First-principles data

compound	theory	remark	charge on the molybdenum centre in the product by Hirshfeld partitioning [e]
formation of MoH(C6H6)I(CO)2 from Mo(C6H6)(CO)2 and HI by gas-phase oxidative addition	ωB97X-D3(BJ)	the path may end in a higher isomer of the product	0.27